DFT results

B3P2Sb [P3m1, #156], -1.5% isotropic strain within the (0001) plane by DFT-r2SCAN -> strain normal to the (0001) plane 0.334 %